Calculated properties

Crystal	Space group	Case	Method	Result
orthorhombic RhZrSi (210)	No. 62	-	DFT-r2SCAN	γ_surf 2.07 J m-2
orthorhombic AlHo2Si2 (031)	No. 71	-	DFT-r2SCAN	γ_surf 1.36 J m-2
cubic magnesium sulfide	No. 216	P-for-S substitution	the study of a defect (r2SCAN, along one configuration coordinate)	defect luminescence FWHM at room temperature 0.47 eV; defect electron-phonon coupling strength (Huang-Rhys S) 16.7
monoclinic BaP3	No. 14	-	r2SCAN+rVV10	net spin moment 0.00 μB per atom
orthorhombic Cd3LaAs3	No. 63	-	DFT-r2SCAN	E_form -0.69 eV atom⁻¹
tetragonal Ir2Hf	No. 141	-	DFT-r2SCAN	net spin moment 0.00 μB per atom
tetragonal Zr3O4Te2	No. 139	-	DFT-HSE06	calculated E_g^dir 1.85 eV
LaPdBi2	P4/nmm	(101) surface	r2SCAN+rVV10	work function 4.30 eV